DFT results

rSCAN run on Sb2Se2SnTe2, 2D form, +1.6% uniaxial strain along the shortest lattice vector (remark: doubtful) finished: ionization energy = 4.7 eV
DFT-PBEsol run on CdO2Sn, 2D form (remark: doubtful) finished: ionization energy = 3.6 eV
DFT-PBEsol run on AsPSi2, 2D form finished: ionization energy = 5.7 eV
hybrid DFT (HSE06) run on Mo2SSe3, 2D form, +4% uniaxial strain along the shortest lattice vector (remark: doubtful) finished: ionization energy = 5.8 eV
DFT-PBE run on Bi2SeTe2, 2D form, +2% in-plane uniaxial strain perpendicular to the shortest lattice vector, other dimensions fixed (remark: doubtful) finished: ionization energy = 6.0 eV
DFT-PBEsol run on tungsten(IV) telluride, 2D form, -3% uniaxial strain along the shortest lattice vector finished: ionization energy = 4.7 eV
DFT (r2SCAN) run on Bi3SbTe6, 2D form finished: ionization energy = 5.5 eV
HSE06@PBE run on MoSSe, 2D form (remark: doubtful) finished: ionization energy = 6.1 eV
PBE+D3(BJ) run on Sb4Se3Te3, 2D form, biaxial strain ε_∥ = +1.5% (remark: doubtful) finished: ionization energy = 5.0 eV
PBE0@PBE run on InSe, sheet, +1.2% uniaxial strain in its plane, at right angles to a shortest lattice vector finished: ionization energy = 6.7 eV
hybrid DFT (HSE06) run on chromium silicon tritelluride, 2D form, biaxial strain ε_∥ = +1% finished: ionization energy = 5.5 eV
HSE06@PBE run on MoS4W, 2D form, biaxial strain ε_∥ = -0.5% finished: ionization energy = 6.0 eV